Computed values

OH-terminated m-ZrO₂(-111) (4.5 bridging OH nm⁻²), surface O atom (bonded to Zr, and to Hf of the adsorbate; accepting an H bond from O; 0.4 Å above the adsorbate-free surface's top heavy atom) beside the adsorbed product of the step O-Hf(NEtMe)3* + H2O → O-Hf(NEtMe)2(OH)* + HNEtMe (earlier: Hf(NEtMe)4 binds at O-H and loses NEtMe as HNEtMe), 0.75 nm⁻² coverage; r²SCAN+rVV10 (remark: the product may have lower forms); O–Zr bond length: 2.09 Å; O–Hf bond length to the adsorbate: 1.90 Å; H-bond distance as acceptor, measured to the H on the donor O: 2.04 Å
an O vacancy with added F near the interface of Al2O3 on GaN(0001), 1.1 Å into the amorphous Al2O3 from interface 2, the N face, (000-1), of GaN against Al2O3; r2SCAN (remark: one site in one model; shallow levels aren't counted); charge state stable throughout the band gap of GaN: 1 e
freestanding ZrO₂ membrane with (001) faces and 6 cation layers, derived from the monoclinic P21/c polymorph, (2×1) surface supercell, unpassivated, 1 Nb_Zr + 1 N_O per 54 Å², dopants in the subsurface (second) cation layer; one-shot HSE06 on r²SCAN+rVV10 orbitals and geometries (remark: not checked against measurements; the k-mesh can miss a band edge); ionization energy of the surface near the dopants: 8.65 eV; ionisation potential of the surface furthest from the dopants: 8.50 eV; E_EA at the dopant-side face: 3.73 eV; surface electron affinity on the side of the slab furthest from the dopant atoms: 3.58 eV; calculated E_g (counting any surface states): 4.9 eV
zinc-blende SiGe, complex of a carbon dopant on a silicon site and a vacant silicon site, an ordered alloy, charge -1, Cs symmetry, atom: the defect's C, with 4 Ge as neighbours; r2SCAN (remark: the ground state's spin is unsure; a nearby empty level may soften the modes too much; the cell may be too small); on-site force constant along the stiffest axis (all other atoms fixed): 11.3 eV/Å²; on-site force constant along the intermediate principal axis (all other atoms fixed): 11.2 eV/Å²; smallest eigenvalue of the on-site force-constant matrix with all other atoms held fixed: 10.4 eV/Å²
alpha-cristobalite SiO₂ (101) surface carrying 4.9 × 10¹⁴ single silanols/cm², band of the umbrella of CH3 bonded to N (6 modes per cell) at the reacting site before the step O-Mo(NMe2)3* → O-MoH(NMe2)2* + MeN=CH2 (earlier: Mo(NMe2)4 binds at O-H and loses NMe2 as HNMe2), 1.6 nm² supercell; rev-vdW-DF2 (remark: not checked against measurements); surface-normal component of the infrared intensity per cell: 1.5 km/mol
InAlP₂ (P-4m2), hydrogen dopant on a phosphorus site; r2SCAN; shortest H–Al bond length, q = -2: 1.60 Å; off-center displacement of H (charge state -2): 1.09 Å
amorphous In-Zn oxide (In:Zn = 1:2), O atom (neighbours Zn at 1.93 Å (which has 4 O), In at 2.06 Å (5 O), In at 2.14 Å (6 O); 3.21 Å from the defect) at an O vacancy holding one H (charge +1; as H on metal; the missing O was bonded to 3 Zn; nearest metals Zn at 1.7 Å, Zn at 1.8 Å, Zn at 2.7 Å, Zn at 2.9 Å and Zn at 3.2 Å); HSE06 on r²SCAN geometries (remark: such values missed their lab check; a learned potential made the glass); ¹⁷O quadrupolar coupling constant C_Q: 3.61 MHz; EFG asymmetry parameter η: 0.56
pristine (-111) facet of m-HfO₂, surface Hf atom (bonded to 6 O, and to Cl of the adsorbate; 1.3 Å below the adsorbate-free surface's top heavy atom; one of 4 alike) beside reacted GeCl4 (split into Cl3Ge (on Hf and O) and Cl (on Hf)), 0.76 nm⁻² coverage; r²SCAN on r²SCAN+rVV10 geometries (remark: other products may be lower); ground-state Bader charge of Hf: 2.62 e; q_Bader(Hf) with the core hole (hole charge included): 2.74 e; spread of initial-state Hf 4f7/2 binding-energy shifts over like sites (maximum minus minimum): 0.44 eV
dissociation step *CF₂C(O)O → *CF₂ + *CO₂ on the (100) facet of Rh; optB88-vdW//rev-vdW-DF2 (remark: not checked against measurements); ΔE of reaction with adsorbates at infinite separation: -0.29 eV
the reaction Mo(acac)3(g) + 3 BH3(g) → Mo(s) + 3 BH2OC(CH3)(CHC(CH3)(O))(g) + 3/2 H2(g), acac: acetylacetonate; ωB97M(2) with measured sublimation enthalpies (remark: the same calculation in ωB97M-V missed its lab check); 298 K reaction enthalpy: -4.77 eV
OSG (SiCOH) with one methyl group per Si atom (modeled as Si₂₂C₂₂O₃₃H₆₆), reaction Si-CH3 + CH3OH → Si-OCH3 + CH4 of one molecule with one Si-CH3 bond, at one 1.85 Å bond picked for a low product, with the attacked Si bonded to 3 O and 1 C, and the leaving C to 3 H and 1 Si at angles of 111°, 111° and 112° to the bond, with the molecule beside it, before it reacts; r²SCAN+rVV10 (remark: the glass is a bond-switching model); Si(attacked)–C(leaving) distance: 1.83 Å; Si–O distance (attacked atom to the molecule's O): 4.29 Å; r(O_mol···H_transferred): 0.97 Å; distance d(C–H) between the leaving and transferred atoms: 3.26 Å
hexagonal GeO₂, complex of a fluorine dopant on an oxygen site and a vacant germanium site, charge -1, atom: O with 1 O at 1.48 Å and 1 Ge at 1.82 Å, part of the defect; r²SCAN ΔSCF (remark: such values missed their lab check; less sure, as charge may have moved towards the hole); ΔBE(O 1s) vs. defect-free bulk: 0.66 eV; final-state contribution to the O 1s core-level shift relative to the perfect crystal: -0.15 eV